θ-Al2O3 (C2/m), vacancy of Al next to interstitial H, charge +1, spin 3/2, on the Al site with 4 O at a mean 1.77 Å, about Cs symmetry, nucleus: Al with 4 O at 1.75 to 1.80 Å, 3.38 Å from the atom with the most spin, mean of 2 alike
functional: PBEsol on HSE06 geometries
remark: the isotropic part lacks core polarization
isotropic ²⁷Al HFCC: -4.11 MHz
axial part b of the aluminum-27 hyperfine interaction (A∥ = A_iso + 2b): 0.23 MHz

wurtzite AlN (P63mc), Hf on Al's site next to Ti on Al's site, charge 0, spin 1, about C1 symmetry, nucleus: Al with 4 N at 1.85 to 1.90 Å, 3.15 Å from the atom with the most spin
functional: DD-PBE0 on HSE06 geometries
remark: the isotropic part lacks core polarization
isotropic ²⁷Al HFCC: 20.1 MHz
axial part b of the aluminum-27 hyperfine interaction (A∥ = A_iso + 2b): 1.18 MHz